Calculated properties

neutral aqueous hydrolysis of SiH(SiH3)(OH)-H (a molecular model of silicon) at the Si–H bond, in neat water with 3 additional explicit waters, associative route by DLPNO-CCSD(T)/CBS//B3LYP-D4 plus ωB97M-V/SMD solvation (remark: this method missed its lab check) => ΔG‡ at 25 °C (maximum rise in G from the reactants or any prior minimum) 114.7 kJ/mol, log10 of the pseudo-first-order Eyring rate constant per bond in s⁻¹ at 25 °C in pure water -7.3
Ni3Si (Pm-3m), Ag on Ni's site, rich limits set by the pure elements or spontaneous vacancies, ignoring other compounds by PBEsol on r²SCAN geometries (remark: not checked against measurements) => solution energy of Ag under Ni-rich conditions, relative to bulk Ag 1.79 eV, solution energy of Ag under Si-rich conditions, relative to bulk Ag 1.08 eV
hydrolytic cleavage of the silicon–carbon bond of the low-k organosilicate model compound Si(CH3)(OH)2-CH3 by H3O⁺ in aqueous acid, dissociative mechanism, 3 additional explicit waters, etchant concentration 1 mol/L by DLPNO-CCSD(T)/CBS//B3LYP-D4 plus ωB97M-V/SMD solvation (remark: this method missed its lab check; probably too high, as the hydronium must stay beside the bond) => complexation free energy at 25 °C (reactant complex minus separated reactants) 31.7 kJ/mol, Gibbs energy of the first transition state relative to the separated reactants (Si-C breaks and H transfer, 25 °C) 171.1 kJ/mol, ΔG(intermediate) vs. separated reactants (bond broken, site left vacant, 25 °C) 115.9 kJ/mol, G_rel of the product complex (25 °C, reference: infinitely separated reactants) -50.6 kJ/mol
amorphous InGaZnO4 of low density (5.24 g/cm³), O atom (bonded to 2 In and 2 Zn; 3.78 Å from the defect) at an O vacancy with one H 3.7 Å away (charge -1; as H on metal; the missing O was bonded to 1 In and 2 Zn; the metals nearest to the vacant site are In at 1.7 Å, Zn at 1.8 Å, Zn at 1.9 Å, Zn at 2.5 Å and Zn at 3.2 Å) by r²SCAN (remark: such values missed their lab check; a learned potential made the glass; metals trap two of the electrons, and in HSE06 such forms are almost never as stable as charge +1) => ¹⁷O quadrupolar coupling constant C_Q 0.93 MHz, quadrupole asymmetry parameter η 0.72
tetragonal P42/nmc ZrO2 with Zn and Mo substituting 3.12% and 3.12% of the cations, respectively, fully relaxed Zr30ZnMoO64 supercell, one special quasi-random structure by HSE06 on r²SCAN+rVV10 geometries (remark: not checked against measurements) => calculated E_g (counting any defect levels) 3.60 eV
an O vacancy with added S near the interface of amorphous HfO2 on amorphous InGa3Zn2O8, 0.2 Å into the amorphous HfO2 from interface 1 by HSE (remark: one site in one model; a metastable level; the glass itself may hold the carrier; the passivant doesn't stay bonded at the defect; the defect moves or rebonds away from this site; includes a wider rearrangement of the stack; this method missed its lab check) => thermodynamic transition level ε(+5/+4) relative to the valence band maximum of amorphous InGa3Zn2O8 1.90 eV
dissociation of adsorbed SiH2I2 into adsorbed SiH2I and I on the Br-covered, Si-terminated NbSi2(10-12) surface (6.5 Br nm⁻²), simulation cell of 1.53 nm² in the surface plane by harmonic transition-state theory on rev-vdW-DF2 (remark: this method missed its lab check on clean surfaces' barriers; the surface itself rearranges; the layer rearranges into a higher form than its reference, and a lower one may exist; the barrier may be too low, as DFT didn't follow the whole path) => log10 k_fwd (s⁻¹) at 200 °C -4.2, log10 k_fwd (s⁻¹) at 300 °C -1.4, log10 k_fwd (s⁻¹) at 400 °C 0.6, log10 of the reverse reaction rate per site in s⁻¹ at unit coverages and 300 °C 2.0, log10(reaction probability per collision from the gas) at 300 °C, site blocking by the layer ignored -14.8
otherwise Cl-terminated Si(001)-(2×1), reaction GeH3SiH3(g) → GeH3* + SiH3* (dissociative adsorption) at the two atoms of one dimer (bare Si and bare Si), periodic cell with a 2.36 nm² cross section by transition-state theory on rev-vdW-DF2//r²SCAN+rVV10 (remark: r2SCAN+rVV10 missed its lab check on barriers; a lower path may exist) => log10 reaction rate (s⁻¹ per free site, from the gas, 1 Torr, 400 °C) 0.6, log10 reaction rate (s⁻¹ per free site, from the gas, 1 Torr, 600 °C) 0.9, log10 reaction rate (s⁻¹ per free site, from the gas, 1 Torr, 800 °C) 1.2, log10 reaction rate (s⁻¹ per free site, from the gas, 1 Torr, 1000 °C) 1.4, lg(k/s⁻¹) for passage over the barrier from the adsorbed state at 400 °C 6.2, lg(k/s⁻¹) for passage over the barrier from the adsorbed state at 600 °C 7.7
AlN (aluminium nitride), carbon–gallium defect pair (CN–GaAl), charge 0, spin 1/2, about C1 symmetry, nucleus: Al with 3 N at 1.87 to 1.89 Å and 1 C at 2.04 Å, 2.04 Å from the atom with the most spin by DD-PBE0 on HSE06 geometries => ²⁷Al C_Q 10.4 MHz, spin-up minus spin-down electron count in the atom's Voronoi cell 0.088 electrons
elementary step CH3* → CH2* + H* over Mo(321) in the presence of 7.2 preadsorbed CH3 species per nm², simulation cell of 1.11 nm² in the surface plane by rev-vdW-DF2 (remark: the search may have missed a lower arrangement of the layer) => C-H bond length in the transition state (breaking bond) 1.67 Å, magnitude of the TS imaginary frequency with the slab atoms held fixed 718 cm-1, q_ads(TS), net Bader charge -0.91 e, ΔE_ZPE‡ for the forward reaction -0.18 eV
cubic yttrium(III) oxide (Ia-3, no. 206), yttrium-site zinc (ZnY), at the Y site with 6 O neighbors (average distance 2.28 Å), spin moment 3 μB in the +2 charge state and 2 μB in the +1 charge state, with the +1 charge state in a metastable structure by HSE (remark: the same atoms are lower as another defect; the spin is unsure; such values missed their lab check) => effective phonon energy at charge +2, +2/+1 configuration coordinate 22 meV, E_rel (q = +1, from the q = +2 geometry) 1.10 eV, Huang–Rhys factor in charge state +1, starting from the geometry of charge state +2 39, effective phonon energy at charge +1, +2/+1 configuration coordinate 23 meV
a shorted capacitor of wurtzite AlN (0001) between W(110) electrodes, 8 cation planes thick, bcc W strained to fit the film, abrupt single-domain model, polarized from bottom to top, with one N vacancy in the layer of cation plane 2 from the bottom, one per 42 Å², neutral cell by PBEsol with a finer k-mesh on r²SCAN+rVV10 geometries (remark: not checked against measurements) => uncorrected E_vac relative to N2 at 0 K 4.65 eV